GGA-PBEsol gives InLiO (P4/mmm) an E_f of -1.20 eV atom⁻¹. GGA-PBEsol predicts that HfPtSi (F-43m) has a CBM effective mass of 1.04 m_0. GGA-PBEsol predicts that ordered CoGe0.25Si0.75 (R3) (-1% [11-20] uniaxial strain) has a strain energy per atom of 1.083 meV per atom and a uniaxial stress (tension positive) of -3.059 GPa. Measurements on Cu2O (cuprite, Pn-3m) at ambient pressure find a band gap of 2.2 eV. GW (G₀W₀@PBE) predicts that cuprite Cu2O (pressure: 2 GPa) has a calculated VBM–CBM gap of 1.26 eV. GGA-PBEsol gives MgO a CBM effective mass of 0.34 m_0. MACE-MPA-0 (machine-learned potential) gives Ti4Rh5Ni (P4/mmm) a mean atomic volume of 14.6 A^3/atom. EAM (force field) gives Fe14CoNi (Cmmm) (remark: without LO-TO splitting) a highest phonon wavenumber at q = 0 (without LO–TO splitting) of 319 cm^-1. In the lab, Sn3N4 (γ, spinel, Fd-3m) shows a shear modulus of 64 GPa (nanoindentation). PET-OMat-S (machine-learned potential) gives beta-Sn3N4 (P63/m) a modulus of rigidity (Hill average) of 29.34 GPa, a modulus of elasticity (Hill average) of 80.80 GPa, a c11 of 147.2 GPa, a c12 of 100.2 GPa, a c13 of 64.48 GPa and a c33 of 240.4 GPa.